r2SCAN predicts that Mo2 Ti1 V1 [P4/mmm] has an interband part of Im ε(ω) at a photon energy of 3 eV of 22 and an interband part of Im ε(ω) at a photon energy of 5 eV of 14.
r2SCAN gives P1 Pt1 S1 [P2_13] a volume-normalized absorption cross section of a small nanosphere in water (400–700 nm) of 9.8 μm²/μm³ and a volume-normalized absorption cross section of a small nanosphere in water (700–1350 nm) of 13 μm²/μm³.
r2SCAN gives Pt3 S8 V2 [Pbam] a cohesion energy calculated with SO coupling of 4.42 eV per atom.
r2SCAN+rVV10 gives Ca1 I6 Pu1 [R-3] an electron DOS effective mass of 3.8 m₀, a 300 K effective density of conduction-band states NC of 1.8e+20 per cm³, an E(next same-spin CB) − E(lowest CB) of 0.17 eV, a separation between the spin-up and spin-down conduction band minima of 1.56 eV, a hole mass of 2.8 m₀ and a DOS effective mass m*_DOS (holes) of 2.6 m₀.